We ran TDDFT on the F centre (PBE0, in an embedded cluster) on CsRbSe (P4/nmm) and found that its mean F-band absorption energy E_abs from time-dependent DFT is 2.00 eV, its photon energy hν of the lowest F-centre band component (TDDFT) is 1.856 eV and its F-band splitting from TDDFT is 0.22 eV.
When MnGa2 (P4/mmm) is calculated with DFT (PBEsol), the net spin moment is 0.0 μ_B/atom.
When Cd2SnSiAs4 (I-4) is calculated with r2SCAN+rVV10, quasi-harmonic to first order, the thermal expansion coefficient along the c axis at 300 K calculated with r2SCAN is 1.8 ppm/°C.
When Zr2Nb2Rh (I4/mmm) is calculated with r2SCAN meta-GGA, the density is 8.38 g/cc, the energy relative to competing phases is -9 meV per atom, the cohesive energy Ec is 6.28 eV atom⁻¹ and the DOS at the Fermi level is 0.97 per eV per atom.
When TmBiPo3 (R3m) is calculated with r2SCAN+rVV10, the volume is 36 Å3/atom.
When Sc4SbTe3 (R-3m) is calculated with r2SCAN+rVV10, the net spin moment is 0.0 μ_B/atom.
We ran HSE06 hybrid DFT on chalcopyrite AgGaSe2 (I-42d) and found that its Nv*K* for holes (HSE06) is 1.1, its mh* in the lightest direction (HSE06) is 0.39 m_0, its largest principal hole effective mass (HSE06) is 0.77 m_0, its smallest HSE06-calculated vertical energy distance from the hole band to the next band near the VB edge is 0.14 eV, its assured hole Fermi surface complexity factor (HSE06) is 1.1 and its assured hole DOS mass mdh calculated with the HSE06 hybrid functional is 0.62 m_0.
When Y3HgSe2 (Immm) is calculated with r2SCAN+rVV10, the shear modulus of elasticity is 41 GPa and the Young modulus is 105 GPa.
We ran a hydrogen-like model (on r2SCAN's band mass) on interstitial Al in AgInS2 (Pna21) (remark: a hydrogen-like estimate) and found that its DD-RSH-CAM donor ionization energy is 0.02 eV.
When Bi4Te3Se3 (R3m) is calculated with HSE06 hybrid DFT, the calculated band gap Eg is 0.7 eV.
We ran r2SCAN meta-GGA on benitoite (BaTiSi3O9) and found that its self-trapped hole level depth is 2.03 eV and its energy gain upon hole self-trapping is 0.732 eV.
When AgZn7Hf8F48 (P-1) is calculated with r2SCAN meta-GGA, the shear modulus of elasticity is 21 GPa and the Young modulus is 42 GPa.
We ran HSE06 hybrid DFT on olivine-type NaErGeO4 (remark: 4f moments left out) and found that its net spin moment is 0.0 μ_B/atom.
We ran r2SCAN meta-GGA on V5Ru (Cmmm) and found that its density is 7.49 g/cc, its energy relative to competing phases is 1 meV per atom, its cohesive energy Ec is 5.20 eV atom⁻¹ and its DOS at the Fermi level is 0.92 per eV per atom.
When SnSb2Te3 (P-3m1) is calculated with r2SCAN+rVV10, the net spin moment is 0.0 μ_B/atom.
We ran r2SCAN meta-GGA on Ni2Sb3Te (Pm) and found that its net spin moment is 0.0 μ_B/atom.